Computed values

DFT (r2SCAN) gives the neutral Y vacancy in hexagonal InPdY (P-62m) (Y-rich) a formation energy before relaxation of 3.51 eV and a ΔM_net of 0.0 Bohr magnetons. DFT (r2SCAN) gives a neutral Al vacancy in La2Cu2Al (C2/c) (Al-rich) (remark: ends as Cu on Al's site beside a vacancy of Cu) a formation energy before relaxation of 2.33 eV and a ΔM_net of 0.0 Bohr magnetons. r²SCAN+rVV10 gives the neutral P vacancy in hexagonal SrP (P-62m) (site 2e at 0 0 0.31, P-rich) a formation energy before relaxation of 2.70 eV. DFT (r2SCAN) gives the neutral F vacancy in weberite GaCuNa2F7 (site 8f at 0.12 0.33 0.05, F-rich) a formation energy before relaxation of 4.23 eV. DFT (r2SCAN) gives the neutral Mn vacancy in cubic SnAuMn (F-43m) (Mn-rich) a formation energy before relaxation of 1.32 eV and a ΔM_net of -5 Bohr magnetons. DFT (r2SCAN) predicts that a neutral O vacancy in Ti4Cu2O (Fd-3m) (O-rich) has a formation energy before relaxation of 6.38 eV and a ΔM_net of 1.5 Bohr magnetons. DFT (r2SCAN) predicts that a neutral Zn vacancy in Ag2ZnGeS4 (Pmn21) (Zn-rich) has a formation energy before relaxation of 3.54 eV and a ΔM_net of 0.0 Bohr magnetons. DFT (r2SCAN) gives a neutral C vacancy in Cr3C2 (Pnma) (site 4c at 0.1 0.25 0.29, C-rich) a formation energy before relaxation of 0.82 eV and a ΔM_net of 3.9 Bohr magnetons. DFT (r2SCAN) predicts that the neutral B vacancy in orthorhombic BaB2S3O13 (Pnma) (B-rich) has a formation energy before relaxation of 11.29 eV and a ΔM_net of 1 Bohr magnetons. r²SCAN+rVV10 gives the neutral Nb vacancy in orthorhombic Nb2PS10 (P2_12_12) (site 4c at 0.21 0.75 0.43, Nb-rich) a formation energy before relaxation of 6.25 eV and a ΔM_net of 1 Bohr magnetons. DFT (r2SCAN) gives the neutral Au vacancy in tetragonal Au4Ti (I4/m) (Au-rich) a formation energy before relaxation of 0.98 eV and a ΔM_net of 0.2 Bohr magnetons. DFT (r2SCAN) gives the neutral Rh vacancy in orthorhombic RhSc3Si3 (Pnma) (Rh-rich) a formation energy before relaxation of 3.76 eV and a ΔM_net of -1.2 Bohr magnetons. DFT (r2SCAN) gives the neutral Gd vacancy in tetragonal ReGd2O5 (P4/n) (Gd-rich) a formation energy before relaxation of 13.13 eV and a ΔM_net of 6 Bohr magnetons. DFT (r2SCAN) predicts that the neutral P vacancy in chalcopyrite cadmium germanium phosphide (P-rich) has a formation energy before relaxation of 2.50 eV and a ΔM_net of 0.8 Bohr magnetons. DFT (r2SCAN) gives the neutral O vacancy in monoclinic CuP2O6 (copper metaphosphate) (C2/c) (site 8f at 0.22 0.41 0.83, O-rich) a formation energy before relaxation of 4.53 eV and a ΔM_net of 0.0 Bohr magnetons. DFT (r2SCAN) gives a neutral Sn vacancy in MoSn2 (P6222) (site 6f at 0.5 0 0.4, Sn-rich) a formation energy before relaxation of 2.88 eV and a ΔM_net of 0.0 Bohr magnetons. r²SCAN+rVV10 gives the neutral Cu vacancy in monoclinic SnHgCu2Te3S (Cm) (Cu-rich) a formation energy before relaxation of 0.55 eV and a ΔM_net of 0.0 Bohr magnetons. DFT (r2SCAN) gives the neutral P vacancy in tetragonal SnPd5P (P4/mmm) (P-rich) a formation energy before relaxation of 2.23 eV and a ΔM_net of 0.0 Bohr magnetons. DFT (r2SCAN) gives a neutral Sr vacancy in Sr6YRh(BO3)6 (R-3) (Sr-rich) a formation energy before relaxation of 10.03 eV. DFT (r2SCAN) gives the neutral F vacancy in trigonal ZnSiF6 (zinc hexafluorosilicate) (P-31c) (F-rich) a formation energy before relaxation of 6.47 eV and a ΔM_net of 1 Bohr magnetons. DFT (r2SCAN) gives the neutral Ga vacancy in cubic Al3GaN4 (P-43m) (Ga-rich) a formation energy before relaxation of 7.94 eV and a ΔM_net of 3 Bohr magnetons. DFT (r2SCAN) gives the neutral N vacancy in tetragonal Y2Si3O3N4 (P-42_1m) (N-rich) a formation energy before relaxation of 5.66 eV and a ΔM_net of 1 Bohr magnetons. DFT (r2SCAN) predicts that the neutral N vacancy in antiperovskite AlTi3N (N-rich) has a formation energy before relaxation of 3.83 eV and a ΔM_net of 0.0 Bohr magnetons. DFT (r2SCAN) gives a neutral In vacancy in Sr2Pd2In (C2/c) (In-rich) a formation energy before relaxation of 2.41 eV and a ΔM_net of 0.0 Bohr magnetons.